First-principles data

[HSEsol] Al1 Ni1 Ta1 (Imma): calculated E_gap = 0.00 eV
[r2SCAN] ordered AlP0.5As0.25Sb0.25 (Amm2), ε_biax = +0.75% in the (001) plane: strain-induced change in total energy = 0.956 meV atom⁻¹, avg. in-plane stress (+ = tension) = 0.878 GPa